DFT results

| compound | symmetry | case | functional | result |
|---|---|---|---|---|
| Ca2Mg4PBi3 | P3m1 | - | PET-OMAD-S (machine-learned potential) | shear modulus (VRH average) 24.27 GPa; E_VRH 60.24 GPa; elastic constant C11 71.27 GPa; elastic constant C12 28.03 GPa; elastic constant C13 22.81 GPa; elastic constant C33 60.91 GPa |
| Li2TaNbO6 | R-3 | - | r2SCAN+rVV10 | calculated smallest direct gap 3.364 eV |
| AsSb | P4/mmm | - | DFT (PBE) | N(E) within ~0.2 eV of E_F 0.488 states/eV per atom |
| MnFeGe4 | No. 97 | - | DFT (PBEsol) | magnetization M 0.4 μB per atom |
| TaMo2 | P-3m1 | - | DFT (r2SCAN) | ΔE_f -0.1 eV per atom |
| Ba2SrTi3O9 | No. 65 | at 4 gigapascals | DFT (r2SCAN) | electron band mass 0.61 m_e |
| SiSn | No. 186 | under biaxial strain of +1% in the (0001) plane | GFN1-xTB (tight binding) | lowest zone-center optical phonon frequency (negative if imaginary) 25.99 cm^-1 |
| Ba2ZrTiO6 | No. 38 | - | DFT (PBE) | electron band mass 0.75 m_e |